Sn_Al at the Σ5 (310)[001] STGB of CsCl-type RhAl, solute coverage of one atom per 0.84 nm² | RPBE (remark: not checked against measurements) | Rice-Wang embrittlement energy per solute atom, signed negative for embrittlers and positive for cohesion enhancers, solute not redistributed after cleavage: -0.09 eV
Ni at the coincidence interface of Rh(111) with TiN(001), one solute atom per 1.00 nm², matched at 16:11 surface cells, rotated by 4.3°, TiN strained by 2.4% and -0.8% | PBEsol (remark: the same calculation in r2SCAN missed its lab check; an idealized interface, with no sites tried inside the TiN) | Rice-Wang change in work of separation per solute atom, solute on the TiN fracture surface (negative if embrittling): 2.17 eV
P at the Ru(0001)/N-terminated wurtzite AlN(000-1) coincidence interface, area per solute 0.76 nm², supercell with 4:3 surface cells, rotation angle 30°, in-plane strains in AlN of 0.5% and 0.5% | PBEsol (remark: the same calculation in r2SCAN missed its lab check; an idealized interface, with no sites tried inside the AlN; includes a transfer of charge that parted faces wouldn't have) | Rice-Wang change in work of separation per solute atom, solute on the AlN fracture surface (negative if embrittling): -2.38 eV
Si at the coincidence interface of Ir(111) with TiN(001), one solute atom per 1.02 nm², matched at 16:11 surface cells, rotated by 4.3°, TiN strained by 3.6% and 0.3% | RPBE (remark: the same calculation in r2SCAN missed its lab check; an idealized interface, with no sites tried inside the TiN) | Rice-Wang change in work of separation per solute atom, solute on the TiN fracture surface (negative if embrittling): 1.71 eV
Ag at the coincidence interface of Rh(111) with Ta-terminated WC-type TaN(0001), one solute atom per 1.00 nm², matched at 16:13 surface cells, rotated by 13.9°, TaN strained by 1.5% and 1.5% | RPBE (remark: the same calculation in r2SCAN missed its lab check; an idealized interface, with no sites tried inside the TaN; the conductor would break within itself first) | Rice-Wang change in work of separation per solute atom, solute on the TaN fracture surface (negative if embrittling): -1.39 eV
Cl solute at the Σ5(210)[001] STGB in bcc W, solute coverage of one atom per 0.90 nm² | RPBE (remark: only its sign in r2SCAN was checked against measurements; the fracture surfaces are metastable) | ΔW_sep per solute atom (Rice-Wang), solute at the most stable site of either fracture surface, negative for embrittlement: -4.68 eV
Ge on the Cu site at the (101)[010] symmetric tilt grain boundary in θ-CuAl2, solute coverage of one atom per 0.92 nm² | PBEsol (remark: not checked against measurements; a lower structure of the clean boundary exists) | ΔW_sep per solute atom (Rice-Wang), solute at the most stable site of either fracture surface, negative for embrittlement: -0.94 eV
Cu replacing Si at the coincidence-site interface joining the (001) face of B20 CoSi to the Ta-terminated (0001) face of WC-structured TaN, area per solute 1.54 nm², supercell with 8:21 surface cells, rotation angle 0°, in-plane strains in TaN of -0.5% and -1.5% | PBEsol (remark: the same calculation in r2SCAN missed its lab check; an idealized interface, with no sites tried inside the TaN; the interface was relaxed in a higher electronic state; the conductor would break within itself first) | Rice-Wang change in work of separation per solute atom, solute on the TaN fracture surface (negative if embrittling): 1.71 eV
substitutional Mn on the Si site at the Si-terminated CoSi2(111)/N-terminated WC-type TaN(0001) coincidence interface, area per solute 0.86 nm², supercell with 7:12 surface cells, rotation angle 10.9°, in-plane strains in TaN of -2.2% and -2.2% | r2SCAN (remark: this method missed its lab check; an idealized interface, with no sites tried inside the TaN; a lower structure may exist; the clean interface may be only metastable; the conductor would break within itself first; the fracture surfaces are metastable) | Rice-Wang change in work of separation per solute atom, solute on the TaN fracture surface (negative if embrittling): -0.21 eV | segregation-induced change in W_sep per unit area (solute staying on the TaN fracture surface): -0.04 J/m^2
Au solute at the CSL-matched Mo(110)‖Ru(0001) interface, one solute atom per 1.05 nm², with Ru strained 3% and 0.9% to fit a 15:16 surface-cell match at 24.7° rotation | r2SCAN (remark: this method missed its lab check; an idealized interface, with no sites tried inside the Ru) | Rice-Wang strengthening energy per solute atom (positive = strengthening, negative = embrittling), solute remaining on the Ru surface: -0.66 eV | ΔW_sep (solute on the Ru fracture surface): -0.10 J/m^2
Al segregated at the Σ7 (321)[-111] symmetric tilt grain boundary in fcc Ir, solute coverage of one atom per 0.83 nm² | PBEsol (remark: only its sign in r2SCAN was checked against measurements) | ΔW_sep per solute atom (Rice-Wang), solute at the most stable site of either fracture surface, negative for embrittlement: -1.01 eV
interstitial N at the metastable form of the coincidence interface of tetragonal MoSi2(110) with O-terminated α-quartz SiO2(0001), one solute atom per 1.59 nm², matched at 9:7 surface cells, rotated by 19°, SiO2 strained by 4.4% and 4% | PBEsol (remark: the same calculation in r2SCAN missed its lab check; an idealized interface, with no sites tried inside the SiO2; the partner has distorted; the clean interface may be only metastable; the fracture surfaces are metastable; the conductor would break within itself first; the bare oxygen-rich face may have a lower form) | Rice-Wang change in work of separation per solute atom, solute on the MoSi2 fracture surface (negative if embrittling): 0.71 eV